DFT results

crystal & space group & case & method & cell volume per atom [Å^3/atom] \\
\hline
RbF₃ & R-3m & - & hybrid DFT (HSE06) & 24.9 \\
Al(OH)F2·H2O & P-1 & - & r²SCAN+rVV10 & 8.4 \\
Ta₅WTe₄ & C2/m & no spin & r²SCAN+rVV10 & 22.3 \\
MoBe & Cmcm & - & DFT (r2SCAN) & 11.6 \\